DFT results

Crystal & Symmetry & Method & E$_{f}$ [eV atom⁻¹] \\
\hline
SrPd$_{2}$SiP & I4mm & r2SCAN meta-GGA & -0.88 \\
HgPb$_{3}$Sn$_{2}$Te$_{6}$ & C2/m & r2SCAN meta-GGA & -0.33 \\
BaCu$_{2}$TiS$_{3}$Se & P1 & DFT (PBEsol) & -1.11 \\
Sr$_{2}$PbS$_{3}$ & P$\bar{3}$m1 & DFT (PBEsol) & -1.65 \\